Computed values

gas-phase reaction WCl5 + Si(NH2)4 → W(NH2)Cl4 + SiCl(NH2)3, second reactant: a molecular model of an amino group; surface modeled: silicon nitride; PW6B95-D3(BJ)//ωB97X-D3(BJ) (remark: not checked against measurements; another of the model's groups binds in the highest saddle, which may lie too low; strong spin-orbit coupling is left out); activation enthalpy at 298 K (from separated reactants, doublet path): -31.1 kJ/mol
gas-phase reaction TiCl3(OEt) → TiHCl3 + MeCHO; r2SCAN-D4//PBE0-D3(BJ) (remark: not checked against measurements; the saddle lies below the separated products); activation enthalpy at 298 K (one step): 231.0 kJ/mol
gas-phase reaction SnI4 + NH3 → SnI3(NH2) + HI; CCSD(T)//ωB97M-V (remark: not checked against measurements; the saddle lies below the separated products; the barrier from the reactants' complex may be much higher); activation enthalpy at 298 K (one step, from separated reactants): 82.1 kJ/mol
gas-phase reaction PdCp(allyl) + HF → PdCpF + propene; ωB97M(2)//PBE0-D3(BJ) (remark: not checked against measurements; the saddle lies below the separated products; the products need a change of spin; the barrier from the reactants' complex may be much higher); activation enthalpy at 298 K (one step, from separated reactants): 97.5 kJ/mol
gas-phase reaction RuO4 + HOSiH2OSiH2OH → RuO3(OSiH2OSiH2OH)(OH), second reactant: a molecular model of a pair of neighbouring silanols; surface modeled: silica; ωB97M-V//ωB97X-D3(BJ) (remark: not checked against measurements; a proton relay through the neighboring OH wasn't searched, and can be far lower); activation enthalpy at 298 K (from separated reactants, singlet path): 110.4 kJ/mol
gas-phase reaction SiMe3(OEt) + NH3 → SiMe2(NH2)(OEt) + CH4; ωB97M(2)//PBE0-D3(BJ) (remark: not checked against measurements; the barrier from the reactants' complex may be much higher); activation enthalpy at 298 K (one step, from separated reactants): 202.4 kJ/mol
the gas-phase reaction SiMe3(NEt2) + NH3 → SiMe2(NH2)(NEt2) + CH4; r2SCAN-D4//PBE0-D3(BJ) (remark: not checked against measurements; the barrier from the reactants' complex may be much higher); activation enthalpy at 298 K (one step, from separated reactants): 202.5 kJ/mol
gas-phase reaction Al(acac)(CH3)2 → Al(CH3C(O)CHC(CH2)O)(CH3) + CH4, acac: acetylacetonate; CCSD(T)//PBE0-D3(BJ) (remark: the same calculation in ωB97M-V missed its lab check on main-group barriers); activation enthalpy at 298 K (one step): 222.4 kJ/mol
the gas-phase protolysis WOF4 + HI → WOF3I + HF; r2SCAN-D4//ωB97X-D3(BJ) (remark: the same calculation in ωB97M-V missed its lab check on activation energies); activation enthalpy at 298 K (from separated reactants, singlet path): 47.3 kJ/mol
gas-phase abstraction Pt(acac)2 + H → Pt(CH3C(O)CHC(CH2)O)(acac) + H2, acac: acetylacetonate; ωB97M-V//ωB97X-D3(BJ) (remark: this method missed its lab check on activation energies); activation enthalpy at 298 K (from separated reactants, doublet path): 29.9 kJ/mol
gas-phase reaction HfCpCl3 + Si(OH)(OSiH3)3 → HfCp(OH)Cl2 + SiCl(OSiH3)3, second reactant: a molecular model of a lone silanol; surface modeled: silica; PBE0-D3(BJ)//ωB97X-D3(BJ) (remark: not checked against measurements; the saddle lies below the separated products; another of the model's groups binds in the highest saddle, which may lie too low); activation enthalpy at 298 K (from separated reactants, singlet path): 30.3 kJ/mol
gas-phase reaction B(NEt2)3 + H2S → B(NEt2)2(SH) + HNEt2; ωB97M(2)//PBE0-D3(BJ) (remark: not checked against measurements; the barrier from the reactants' complex may be much higher); activation enthalpy at 298 K (one step, from separated reactants): 72.5 kJ/mol